DFT (PBEsol) predicts that the (110) surface plane of fluorite-type NiSi2 (t_film = 11.4 Å) has a surface energy of 1.33 J/m2.

vdW-DF-C09 gives the (111) surface of Pt3Cd (Pm-3m) (6.9 Å film) (remark: doubtful: it includes the strain energy of another functional's geometry) a surface energy of 1.93 J/m2.